Computed values

Gd6BCl12 (R-3, no. 148); r²SCAN+rVV10; average Bader volume of Gd: 17.3 Å3; average Bader volume of B: 23.8 Å3; average Bader volume of Cl: 31.8 Å3
RbIn4Br5 (I4/m, no. 87); r²SCAN+rVV10; In quadrupolar coupling magnitude: 17.3 MHz; In NQR frequency ν_NQR (highest line): 2.87 MHz
FeNbO4 (Pnc2); r²SCAN+U shifted to the HSE06 gap; n(0): 2.33; electronic dielectric constant: 5.44; n(589 nm): 2.43; birefringence Δn at long wavelengths: 0.148; birefringence (λ = 589 nm): 0.171; Abbe coefficient: 17
TaNb2Au2 (I4/mmm); r2SCAN; average Bader volume of Ta: 17.7 Å3; average Bader volume of Nb: 15.5 Å3; average Bader volume of Au: 19.8 Å3
Y5SbSe4 (Immm, no. 71); r²SCAN+rVV10; lightness in the CIE L*a*b* color space: 51; a* value: 26; color parameter b*: 3; C*_ab: 26
CeZr2F11 (Ibam); r²SCAN+U; electric field gradient (EFG) V_zz at zirconium nuclei: -6.20 ×10²¹ V/m²; Zr quadrupolar asymmetry parameter η_Q: 0.30; Zr quadrupolar coupling magnitude: 26.4 MHz; Zr NQR frequency ν_NQR (highest line): 7.78 MHz
Li2CaCrO4 (I-42m, no. 121); r²SCAN+U; energy separation to the next valence band of the same spin: 0.08 eV
K2Mg5In3 (I4/mmm, no. 139); r2SCAN; electronic density of states at the Fermi level N(E_F): 0.31 per eV per atom